Calculated properties

Ni solute at the Σ9(221)[1-10] STGB in bcc Mo, solute at the Mo site with the most free volume, 1 atom per 0.89 nm²; r2SCAN meta-GGA (remark: this method missed its lab check); solute segregation energy, referenced to a substitutional site in bulk Mo (negative values favour segregation) -0.19 eV